r2SCAN+rVV10 run on initially bare AlN(10-10), after replacing 3.2 N per nm² by 3 Br each, 0.93 nm² cell (remark: a rebuilt layer, which a real surface needn't reach) finished: mean QTAIM (Bader) atomic charge in the starting surface, surface Al subsequently bonded to 1 added Br = 2.47 e, post-modification mean Bader charge of surface Al bound to 1 added Br = 2.47 e, ⟨d(Al–N)⟩ of the intact back bonds before modification for surface Al bonded to 1 of the added Br atoms = 1.857 angstrom, mean Al–N back-bond length after modification, intact back bonds of surface Al bonded to 1 added Br = 1.861 angstrom
r2SCAN+rVV10 run on rearranged bare monoclinic HfO2(001) after replacement of 5.7 O/nm² with 2 F each, periodic surface cell, 1.05 nm² in area finished: mean QTAIM (Bader) atomic charge in the starting surface, surface Hf subsequently bonded to 2 added F = 2.64 e, post-modification mean Bader charge of surface Hf bound to 2 added F = 2.74 e, ⟨d(Hf–O)⟩ of the intact back bonds before modification for surface Hf bonded to 2 of the added F atoms = 2.123 angstrom, mean Hf–O back-bond length after modification, intact back bonds of surface Hf bonded to 2 added F = 2.106 angstrom
r2SCAN+rVV10 run on restructured amorphous InGaZnO4 bearing OH groups, of which 6.9 per nm² have been replaced with fluorine, periodic surface cell, 1.16 nm² in area (remark: one patch of a glass that a learned potential made) finished: mean QTAIM (Bader) atomic charge in the starting surface, surface Zn subsequently bonded to 1 added F = 1.33 e, post-modification mean Bader charge of surface Zn bound to 1 added F = 1.38 e, ⟨d(Zn–O)⟩ of the intact back bonds before modification for surface Zn bonded to 1 of the added F atoms = 1.995 angstrom, mean Zn–O back-bond length after modification, intact back bonds of surface Zn bonded to 1 added F = 2.003 angstrom
r2SCAN+rVV10 run on clean Al(100) surface after uptake of 9.4 Cl atoms/nm², periodic surface cell, 1.27 nm² in area (remark: a rebuilt layer, which a real surface needn't reach) finished: mean QTAIM (Bader) atomic charge in the starting surface, surface Al subsequently bonded to 1 added Cl = 0.00 e, mean Al–Al back-bond length before modification, for back bonds that stay intact, surface Al bonded to 1 of the added Cl = 2.843 angstrom, ⟨d(Al–Al)⟩ of the intact back bonds after modification for surface Al bonded to 1 of the added Cl atoms = 2.799 angstrom
r2SCAN+rVV10 run on initially bare GaAs(110), after adsorbing 4.4 HF per nm², 1.35 nm² cell finished: mean QTAIM (Bader) atomic charge in the starting surface, surface Ga subsequently bonded to 1 added F = 0.68 e, post-modification mean Bader charge of surface Ga bound to 1 added F = 1.18 e, ⟨d(Ga–As)⟩ of the intact back bonds before modification for surface Ga bonded to 1 of the added F atoms = 2.416 angstrom, mean Ga–As back-bond length after modification, intact back bonds of surface Ga bonded to 1 added F = 2.439 angstrom
r2SCAN+rVV10 run on hydroxylated α-Al2O3(0001) (15.3 nm⁻² bridging OH) with 10.2 nm⁻² of the OH exchanged for Br, periodic surface cell, 1.37 nm² in area (remark: a rebuilt layer, which a real surface needn't reach) finished: ⟨q_Bader⟩ before modification, lifted surface Al bonded to 4 added Br = 2.60 e, mean q_Bader(Al) after modification, lifted surface Al bonded to 4 added Br atoms = 2.37 e
r2SCAN+rVV10 run on originally adsorbate-free Si(111) in the (2×2) adatom/rest-atom reconstruction, with 3.9 H nm⁻² added by adsorption, periodic surface cell, 1.53 nm² in area finished: mean QTAIM (Bader) atomic charge in the starting surface, surface Si subsequently bonded to 1 added H = 0.24 e, post-modification mean Bader charge of surface Si bound to 1 added H = 0.74 e, mean Si–Si back-bond length before modification, for back bonds that stay intact, surface Si bonded to 1 of the added H = 2.410 angstrom, ⟨d(Si–Si)⟩ of the intact back bonds after modification for surface Si bonded to 1 of the added H atoms = 2.435 angstrom
r2SCAN+rVV10 run on initially bare wurtzite-structure ZnO(10-10) in which each of 4.5 O per nm² has been replaced by 2 Cl, periodic surface cell, 1.34 nm² in area (remark: a rebuilt layer, which a real surface needn't reach) finished: ⟨q_Bader⟩ before modification, lifted surface Zn bonded to 3 added Cl = 1.24 e, mean q_Bader(Zn) after modification, lifted surface Zn bonded to 3 added Cl atoms = 1.21 e
r2SCAN+rVV10 run on initially bare NiAl(110), after adsorbing 4.3 F per nm², 0.92 nm² cell (remark: a rebuilt layer, which a real surface needn't reach) finished: ⟨q_Bader⟩ before modification, lifted surface Al bonded to 3 added F = 1.51 e, mean q_Bader(Al) after modification, lifted surface Al bonded to 3 added F atoms = 2.37 e, average length of the intact Al–Ni back bonds before surface modification (lifted surface Al bonded to 3 added F) = 2.482 angstrom, mean interatomic distance r(Al–Ni) in the modified structure for intact back bonds of outward-displaced surface Al coordinated by 3 added F = 2.486 angstrom
r2SCAN+rVV10 run on restructured pre-fluorinated m-ZrO2(-111) carrying F, after O-to-F exchange of 4.5 O nm⁻² at 2 F per O removed, periodic surface cell, 1.33 nm² in area (remark: a rebuilt layer, which a real surface needn't reach) finished: ⟨q_Bader⟩ before modification, lifted surface Zr bonded to 2 added F = 2.78 e, mean q_Bader(Zr) after modification, lifted surface Zr bonded to 2 added F atoms = 2.86 e, mean length of the intact back bonds to F before the modification (lifted surface Zr bonded to 2 F of the added atoms) = 2.151 Å, mean length of the intact back bonds to F after the modification (lifted surface Zr bonded to 2 F of the added atoms) = 2.169 Å
r2SCAN+rVV10 run on SiO2(0001) α-quartz slab, initially clean with siloxane termination, following replacement of oxygen by chlorine (3.5 O nm⁻², 2 Cl for each), periodic surface cell, 1.44 nm² in area (remark: a rebuilt layer, which a real surface needn't reach) finished: mean QTAIM (Bader) atomic charge in the starting surface, surface Si subsequently bonded to 1 added Cl = 3.35 e, post-modification mean Bader charge of surface Si bound to 1 added Cl = 3.30 e, ⟨d(Si–O)⟩ of the intact back bonds before modification for surface Si bonded to 1 of the added Cl atoms = 1.608 angstrom, mean Si–O back-bond length after modification, intact back bonds of surface Si bonded to 1 added Cl = 1.611 angstrom
r2SCAN+rVV10 run on clean Mo(100) surface after uptake of 30.3 F atoms/nm², periodic surface cell, 0.79 nm² in area (remark: a rebuilt layer, which a real surface needn't reach; its electronic state is in doubt; r2SCAN+rVV10's magnetism here may be an artefact) finished: ⟨q_Bader⟩ before modification, lifted surface Mo bonded to 6 added F = -0.10 e, mean q_Bader(Mo) after modification, lifted surface Mo bonded to 6 added F atoms = 2.58 e
r2SCAN+rVV10 run on initially clean GaN(10-10) with 4.1 adsorbed HCl molecules per nm², periodic surface cell, 0.99 nm² in area finished: mean QTAIM (Bader) atomic charge in the starting surface, surface Ga subsequently bonded to 1 added Cl = 1.55 e, post-modification mean Bader charge of surface Ga bound to 1 added Cl = 1.68 e, ⟨d(Ga–N)⟩ of the intact back bonds before modification for surface Ga bonded to 1 of the added Cl atoms = 1.867 angstrom, mean Ga–N back-bond length after modification, intact back bonds of surface Ga bonded to 1 added Cl = 1.939 angstrom
r2SCAN+rVV10 run on reconstructed clean β-Ga2O3(010) surface after adsorption of 10.2 HCl molecules per nm², periodic surface cell, 1.37 nm² in area (remark: a rebuilt layer, which a real surface needn't reach) finished: ⟨q_Bader⟩ before modification, lifted surface Ga bonded to 3 added Cl = 1.88 e, mean q_Bader(Ga) after modification, lifted surface Ga bonded to 3 added Cl atoms = 1.72 e, average length of the intact Ga–O back bonds before surface modification (lifted surface Ga bonded to 3 added Cl) = 1.829 angstrom, mean interatomic distance r(Ga–O) in the modified structure for intact back bonds of outward-displaced surface Ga coordinated by 3 added Cl = 1.907 angstrom
r2SCAN+rVV10 run on initially clean NiSi(010) (Pnma setting, b the shortest axis) after adsorption of 14.2 Cl/nm², periodic surface cell, 1.13 nm² in area (remark: a rebuilt layer, which a real surface needn't reach; the starting surface has a lower form) finished: ⟨q_Bader⟩ before modification, lifted surface Si bonded to 4 added Cl = 0.29 e, mean q_Bader(Si) after modification, lifted surface Si bonded to 4 added Cl atoms = 3.01 e
r2SCAN+rVV10 run on initially bare Ge(100), with buckled dimers (p(2×2)), after adsorbing 4.7 HF per nm², 1.28 nm² cell (remark: a rebuilt layer, which a real surface needn't reach) finished: mean QTAIM (Bader) atomic charge in the starting surface, surface Ge subsequently bonded to 1 added H = 0.07 e, post-modification mean Bader charge of surface Ge bound to 1 added H = 0.34 e, mean Ge–Ge back-bond length before modification, for back bonds that stay intact, surface Ge bonded to 1 of the added H = 2.499 angstrom, ⟨d(Ge–Ge)⟩ of the intact back bonds after modification for surface Ge bonded to 1 of the added H atoms = 2.455 angstrom
r2SCAN+rVV10 run on β-Si3N4(0001) bearing 6.0 NH2 and 6.0 NH per nm², following the adsorption of 2.7 HCl per nm², periodic surface cell, 1.50 nm² in area finished: mean QTAIM (Bader) atomic charge in the starting surface, surface Si subsequently bonded to 1 added Cl = 3.22 e, post-modification mean Bader charge of surface Si bound to 1 added Cl = 3.17 e, ⟨d(Si–N)⟩ of the intact back bonds before modification for surface Si bonded to 1 of the added Cl atoms = 1.724 angstrom, mean Si–N back-bond length after modification, intact back bonds of surface Si bonded to 1 added Cl = 1.717 angstrom
r2SCAN+rVV10 run on Si0.5Ge0.5(100), with OH on each dimer's Si and H on its Ge, on alternate sides of the row, after replacing 2.4 OH per nm² by F, 1.23 nm² cell (remark: one random arrangement of the alloy) finished: mean QTAIM (Bader) atomic charge in the starting surface, surface Si subsequently bonded to 1 added F = 1.08 e, post-modification mean Bader charge of surface Si bound to 1 added F = 1.02 e, mean back-bond length before the modification step for surface silicon that takes up 1 added F (only bonds to germanium and silicon that remain intact) = 2.405 angstrom, average bond length d_avg of unbroken back bonds to Ge and Si (modified surface, surface Si bonded to 1 added F) = 2.400 angstrom
r2SCAN+rVV10 run on 4H-SiC(0001), with one H on each top Si atom, after adsorbing 6.1 HF per nm², periodic surface cell, 0.98 nm² in area (remark: a rebuilt layer, which a real surface needn't reach; on the hexagonally stacked one of this polytype's two terraces) finished: ⟨q_Bader⟩ before modification, lifted surface Si bonded to 3 added F = 2.87 e, mean q_Bader(Si) after modification, lifted surface Si bonded to 3 added F atoms = 3.27 e, average length of the intact Si–C back bonds before surface modification (lifted surface Si bonded to 3 added F) = 1.879 angstrom, mean interatomic distance r(Si–C) in the modified structure for intact back bonds of outward-displaced surface Si coordinated by 3 added F = 1.847 angstrom
r2SCAN+rVV10 run on initially bare TiN(100), after replacing 8.4 N per nm² by O, 0.71 nm² cell finished: mean QTAIM (Bader) atomic charge in the starting surface, surface Ti subsequently bonded to 3 added O = 1.84 e, post-modification mean Bader charge of surface Ti bound to 3 added O = 1.69 e, ⟨d(Ti–N)⟩ of the intact back bonds before modification for surface Ti bonded to 3 of the added O atoms = 2.054 angstrom, mean Ti–N back-bond length after modification, intact back bonds of surface Ti bonded to 3 added O = 2.006 angstrom
r2SCAN+rVV10 run on hydroxylated bixbyite In2O3(111), with 3.4 bridging OH per nm², after adsorbing 4.5 HF per nm², 1.78 nm² cell (remark: a rebuilt layer, which a real surface needn't reach) finished: mean QTAIM (Bader) atomic charge in the starting surface, surface In subsequently bonded to 1 added F = 1.93 e, post-modification mean Bader charge of surface In bound to 1 added F = 2.00 e, ⟨d(In–O)⟩ of the intact back bonds before modification for surface In bonded to 1 of the added F atoms = 2.179 angstrom, mean In–O back-bond length after modification, intact back bonds of surface In bonded to 1 added F = 2.190 angstrom
r2SCAN+rVV10 run on clean Cu(111) surface after uptake of 6.1 I atoms/nm², periodic surface cell, 0.66 nm² in area finished: mean QTAIM (Bader) atomic charge in the starting surface, surface Cu subsequently bonded to 1 added I = -0.03 e, post-modification mean Bader charge of surface Cu bound to 1 added I = 0.08 e, mean Cu–Cu back-bond length before modification, for back bonds that stay intact, surface Cu bonded to 1 of the added I = 2.513 angstrom, ⟨d(Cu–Cu)⟩ of the intact back bonds after modification for surface Cu bonded to 1 of the added I atoms = 2.512 angstrom
r2SCAN+rVV10 run on originally adsorbate-free (101) facet of anatase TiO2 after an uptake of 2.6 HF per nm², periodic surface cell, 1.16 nm² in area finished: mean QTAIM (Bader) atomic charge in the starting surface, surface O subsequently bonded to 1 added H = -1.04 e, post-modification mean Bader charge of surface O bound to 1 added H = -1.22 e, ⟨d(O–Ti)⟩ of the intact back bonds before modification for surface O bonded to 1 of the added H atoms = 1.829 angstrom, mean O–Ti back-bond length after modification, intact back bonds of surface O bonded to 1 added H = 1.994 angstrom
r2SCAN+rVV10 run on F/O/Ru(0001) coadsorption system (23.8 F/nm² added to 1/4 ML of hcp-site O in a 2×2 pattern), periodic surface cell, 1.01 nm² in area (remark: a rebuilt layer, which a real surface needn't reach) finished: mean QTAIM (Bader) atomic charge in the starting surface, surface Ru subsequently bonded to 1 added F = 0.14 e, post-modification mean Bader charge of surface Ru bound to 1 added F = 0.41 e, mean back-bond length before the modification step for surface ruthenium that takes up 1 added F (only bonds to oxygen and ruthenium that remain intact) = 2.659 angstrom, average bond length d_avg of unbroken back bonds to O and Ru (modified surface, surface Ru bonded to 1 added F) = 2.644 angstrom